PBEsol gives MnGeN2 (manganese germanium nitride) [P63/mmc, no. 194] a density of 6.212 g/cm³, a mean distance to the nearest neighbour of 1.931 Å, a lattice constant a of 2.850 Å, a lattice constant c of 11.82 Å and a mean distance from the Mn site to its 6 nearest neighbours of 1.941 Å. Experimentally, MnGeN2 (MgGeN2 type, orthorhombic, Pna21) has a density of 5.388 g/cm³ (calculated from unit cell). r2SCAN predicts that Cu2SrZn [R-3m, no. 166] has a density of 5.648 g/cm³, a mean distance to the nearest neighbour of 2.603 Å, a lattice constant a of 4.253 Å, a lattice constant c of 15.77 Å and a mean distance from the Cu site to its 7 nearest neighbours of 2.580 Å.